Computed values

[vdW-DF3-opt1] Rb4HCl3 (Cmmm) (remark: doubtful: it includes the strain energy of another functional's geometry): formation energy per atom = -1.7 eV per atom